Simulation summary

## Re4Y2SiGeC2 (Amm2)
PET-MAD-S 1.6 (machine-learned potential) results
remark: doubtful: the cell and its end members may not have kept one structure
ΔE_mix vs. Cmcm YRe2SiC and Cmcm YRe2GeC: -5.812 meV per atom